At the DD-PBE0 on HSE06 geometries level, Os in an interstitial position in silicon-I (charge -1, spin 1/2, about D2d symmetry, nucleus: Si with 4 Si at 2.30 to 2.35 Å, 4.77 Å from the atom with the most spin, mean of 4 alike) shows a N↑ − N↓ in the atom's Voronoi cell of 0.004 electrons.